Ag2AsBa2Sb (P-6m2), Si replacing As (Si_As), substituted fraction x = 1/4; PBEsol; calculated HOMO-LUMO energy gap ΔEHL 0.000 eV